Simulation summary

Compound; Space group; System; Method; Remark; Result; measured
laitakarite (Bi4Se3); -; ε_[11-20] = -1.2%, uniaxial; PET-MAD-S 1.6+D3(BJ) (machine-learned potential); -; "energy relative to the unstrained structure 0.429 meV/atom; uniaxial tensile stress (negative in compression) -0.393 GPa"; -
Cu2ZnSnS3Se; Cc; +2% biaxial strain parallel to (001); PET-MAD-S 1.6 (machine-learned potential); -; "energy relative to the unstrained structure 5.211 meV/atom; average in-plane normal stress (+ tensile, − compressive) 2.045 GPa"; -
Ru2Pt7; P-31m; -; MACE-MPA-0 (machine-learned potential); -; "Hill shear modulus 95.36 GPa; modulus of elasticity (Hill average) 256.5 GPa; stiffness matrix element C11 427.4 GPa; stiffness matrix element C12 215.3 GPa; stiffness matrix element C13 187.9 GPa; stiffness matrix element C33 440.3 GPa"; -
Sc2OsNi; P4/mmm; -; revTPSS; -; mean Fermi speed 4.705 10⁵ m/s; -
HfMoSn2S8; C2/m; -; MACE-MPA-0 (machine-learned potential); -; enthalpy of formation -0.69 eV atom⁻¹; -
CaOF; C2/m; +2.4% biaxial strain in the (001) plane; mBEEF; -; CBM effective mass 1.38 mₑ; -
MoPt3; R-3m; -; DFT-r2SCAN; -; atomic volume 15.3 Å³ per atom; -
Pd2CoNi4; Imm2; -; HSE12s; -; "density of states within about 0.2 eV of the Fermi energy 0.265 states/eV per atom; spin polarisation near the Fermi level -22.68 %; maximum spin magnetic moment on a single atom 2.504 Bohr magnetons"; -
copper aluminum disulfide; P42/m; -; DFT-PBEsol; -; "mh* (harmonic average over directions) 0.988 mₑ; Hill shear modulus 7.62 GPa; modulus of elasticity (Hill average) 19.34 GPa; stiffness matrix element C11 20.38 GPa; stiffness matrix element C12 6.69 GPa"; CuAlS2 (I-42d): hole mass = 1.1 m_e (single crystal, heavy holes, topmost valence band V1, from exciton translation mass 1.0-1.3, exciton reflectivity analysis)
ThTlAuSe3; Cmcm; -; LAK; -; CBM effective mass 0.50 mₑ; -
BiTl2FeO6; R3; -; DFT-r2SCAN; not the ground state; "mh* (harmonic average over directions) 1.289 mₑ; Hill shear modulus 42.20 GPa; modulus of elasticity (Hill average) 115.1 GPa; stiffness matrix element C11 242.6 GPa; stiffness matrix element C12 145.4 GPa; stiffness matrix element C13 105.4 GPa"; -
MgCdAgInS4; Cm; +5.4% [001]/[010] shear strain; DFT-HSE06; -; "calculated direct band gap 1.544 eV; median ħω of optical transitions 7.001 eV"; -